DFT results

Q: What does LDA give for an atomically thin sheet of trigonal HfSTe [P3m1, no. 156] (2L) (remark: doubtful)?
A: The E_vac − EF is 5.1 eV.

Task: estimate the PBE result for the hexagonal Mo2N(10-10) surface [P6_3/mmc, no. 194] (d_slab = 7.5 Å).
Answer: E_vac − EF 4.7 eV
As measured, Mo2N (phase not stated) has a work function of 5.33 eV.

Q: What does PBE give for the trigonal RuIr2(0001) surface [P-3m1, no. 164] (d_slab = 6.7 Å)?
A: The E_vac − EF is 5.2 eV.

Q: What does r2SCAN give for the tetragonal MgTaN2(110) surface [P4/mmm, no. 123] (d_slab = 6.5 Å) (remark: doubtful)?
A: The E_vac − EF is 2.4 eV.

Q: What does PBEsol give for the rhombohedral ordered Hg0.5Cd0.5(11-20) surface [R-3m, no. 166] (d_slab = 7.1 Å)?
A: The E_vac − EF is 4.2 eV.

Task: estimate the rVV10 result for the (001) surface of B20 CoSi [P213] (17.7 Å film).
Answer: E_vac − EF 4.7 eV
When CoSi (P213) is measured, the work function is 4.87 eV (polycrystal).

Task: estimate the LDA result for the tetragonal Co2B(101) surface [I4/mcm, no. 140] (d_slab = 4.8 Å).
Answer: E_vac − EF 5.2 eV

Task: estimate the PBEsol result for the (110) surface of B2 YIr [Pm-3m] (4.8 Å film).
Answer: E_vac − EF 3.5 eV

Task: estimate the revPBE result for the monoclinic NiFe(100) surface [C2/m, no. 12] (d_slab = 16.5 Å).
Answer: E_vac − EF 4.7 eV

Task: estimate the PBEsol result for the monoclinic ordered Sn0.5Ge0.25Si0.25(010) surface [Cm, no. 8] (d_slab = 8.3 Å).
Answer: E_vac − EF 4.4 eV

Q: What does PBE+D3(BJ) give for an atomically thin sheet of orthorhombic NbMoSe4 [Pmmn, no. 59] (2L)?
A: The E_vac − EF is 5.5 eV.

Task: estimate the HSE06 result for a (100)-oriented film of ordered Zr0.5Ti0.5Si (film thickness ~7 Å, plane indexed on the ordered lattice, Ta replacing the outermost Ti atoms) (remark: doubtful: this k-mesh is coarse for a metal).
Answer: E_vac − EF 3.8 eV

Q: What does PBE give for a (11-20)-oriented film of HfAl (~8 Å thick, outermost Al replaced by Mg)?
A: The E_vac − EF is 3.3 eV.

Q: What does PBE give for a (311)-oriented film of Au (thickness ≈ 12 Å)?
A: The E_vac − EF is 5.0 eV.

Task: estimate the LDA result for an atomically thin sheet of hexagonal MoPI [P6_3mc, no. 186] (2L) (remark: doubtful).
Answer: E_vac − EF 5.4 eV

Q: What does PBE give for the (110) surface of CrFeB8 [P2/m] (7.4 Å film) (remark: doubtful)?
A: The E_vac − EF is 4.9 eV.